Computed values

Crystal; Space group; System; Method; Density of states N(E) averaged over approximately EF ± 0.2 eV [states/eV per atom]; Average Fermi velocity [10⁵ m/s]; Spin polarization near EF [%]; Maximum site-projected spin moment [μ_B]
NiPtCoFe; #25; +0.8% [010] uniaxial strain; DFT-PBE; 0.992; 2.830; -61.27; 2.756